DFT results

[DFT (PBEsol)] orthorhombic ordered Sc0.625In0.375N [Cmm2]: density = 6.031 g/cm³, mean distance to the nearest neighbour = 2.227 Å, lattice constant a = 6.444 Å, lattice constant b = 9.082 Å, lattice constant c = 6.410 Å, mean distance from In to its 6 nearest neighbours = 2.312 Å
[r2SCAN+D3(BJ)] alpha-quartz SiO2 [P3221], (0001) surface, 9.1 Å film: electron affinity = 4.39 eV; vs observed: SiO2 (amorphous): electron affinity = 0.9 eV (298 K)